DFT results

## intermetallic CoRu3 (Pmmn)
r2SCAN results
largest atomic moment: 1.44 μB
magnetisation: 0.00 T
size of the spin polarisation at Fermi level: 0.00 %

## tantalum boride Ta3B2 (P4/mbm)
r2SCAN results
net moment: 0.0 μB per atom

## bismuth ruthenium oxide BiRu2O6 (P-31m), (0001) facet
r2SCAN results
remark: may be polar
surface energy: 0.9 J/m²

## TbFe4Si2 (Pnnm)
r2SCAN results
density: 7.30 g/cm³
energy above competing phases: 30 meV/atom
states at Fermi level: 0.43 per eV per atom

## intermetallic LaRhGa4 (Cmcm)
r2SCAN results
density: 7.56 g/cm³
cohesive energy: 4.14 eV/atom
states at Fermi level: 0.30 per eV per atom

## cesium silver aluminum chloride Cs2AgAlCl6 (Fm-3m), (111) facet
r2SCAN results
surface energy: 0.2 J/m²

## tungsten aluminum boride (Cmcm)
Ziman's formula (on r2SCAN's electron-phonon coupling, with PBEsol's spin-orbit correction) results
rise of the phonon-limited resistivity with temperature at 300 K in r2SCAN, with any correction for spin-orbit coupling: 0.413 % per K

## yttrium cobalt gallium germanide YCoGa3Ge (I4mm)
linear response in r2SCAN results
electron-phonon coupling λ: 0.34

## zirconium niobium carbide ZrNb5C6 (C2/m)
r2SCAN with the coupling to phonons results
Sommerfeld coefficient γ in r2SCAN, with any correction for spin-orbit coupling: 16.96 mJ/(mol K²)

## bismuth gallium selenide Bi2Ga2Se5 (P-3m1)
r2SCAN+rVV10 results
volume: 25 Å³ per atom

## Nb2AsS10 (P21212), orbitals: As Nb S
r2SCAN+D4 results
exfoliation energy: 11.6 meV/Å²
share of As s at the top of a free layer's filled states: 0.00 %
share of As p at the top of a free layer's filled states: 0.00 %
share of Nb s at the top of a free layer's filled states: 1 %
share of Nb d at the top of a free layer's filled states: 69 %
share of S s at the top of a free layer's filled states: 0.00 %

## rucklidgeite (PbBi2Te4) (R-3m)
r2SCAN+rVV10 results
lattice thermal conductivity in its best direction at 300 K by the Boltzmann equation in r2SCAN: 1.55 W/(m K)

## ordered Ga0.5Al0.5N (Pna21), temperature: 300
HSE06 results
lattice thermal conductivity in its best direction at 300 K by the Boltzmann equation in HSE06: 112.69 W/(m K)
mean lattice thermal conductivity with one isotope of each element at 300 K by the Boltzmann equation in HSE06: 116.70 W/(m K)
share of the heat-carrying phonons' scattering that is by four-phonon collisions at 300 K by the Boltzmann equation in HSE06: 1.9 %
free path beyond which half of the heat is carried at 300 K by the Boltzmann equation in HSE06: 814.2 nm
lattice thermal conductivity along a at 300 K by the Boltzmann equation in HSE06: 111.40 W/(m K)
lattice thermal conductivity along b at 300 K by the Boltzmann equation in HSE06: 112.17 W/(m K)

## chalcopyrite cadmium tin phosphide
r2SCAN's bands fitted to HSE06's (with spin-orbit coupling) results
band gap of the bands used, in HSE06 with spin-orbit coupling: 1.24 eV

## beta-Al2TiO5 (Cmcm)
Boltzmann equation in the hybrid HSE06 results
share of the lattice thermal conductivity that is tunnelling between modes at 300 K by the Boltzmann equation in HSE06: 8.00 %
lattice thermal conductivity in HSE06 at 300 K in the worst direction: 10.4 W/(m K)
mean width of the phonons, as a share of their frequency, at 300 K by the Boltzmann equation in HSE06: 2.80 %
mean lattice thermal conductivity at 300 K by the Boltzmann equation in HSE06: 11.43 W/(m K)
measured: thermal conductivity 2 W/(m K)

## ordered Bi2Te1.5Se1.5 (R3m)
r2SCAN+rVV10 results
density: 7.56 g/cm³
energy above competing phases: 1 meV/atom
cohesive energy: 2.95 eV/atom

## copper manganese tantalum telluride Cu6MnTaTe8 (F-43m)
Boltzmann equation in r2SCAN results
remark: without scattering by electrons or spins
ratio of the best direction's lattice thermal conductivity to the worst's at 300 K by the Boltzmann equation in r2SCAN: 1.00

## La3ScSe6 (R-3)
a fit to the RPA's screening (on r2SCAN's bands) results
inverse range of the screening: 1.20 Å⁻¹

## CsTe2O6(01-15) slab (R-3m)
r2SCAN results
remark: may be polar
surface energy: 0.7 J/m²

## intermetallic SrBi3(111) slab (Pm-3m)
r2SCAN results
work function: 3.7 eV

## intermetallic Na2Ba3Pd (Cmmm)
r2SCAN results
energy of formation: -0.2 eV per atom

## Ta4NiAl (P4/mcc), (112) surface, no spin
r2SCAN results
work function: 4.3 eV

## silver copper manganese oxide Ag2CuMnO4 (C2/m)
r2SCAN+U results
bulk modulus: 131 GPa

## calcium aluminum antimonide Ca3Al2Sb4 (Pnnm), (100) facet
r2SCAN results
ionization potential: 3.7 eV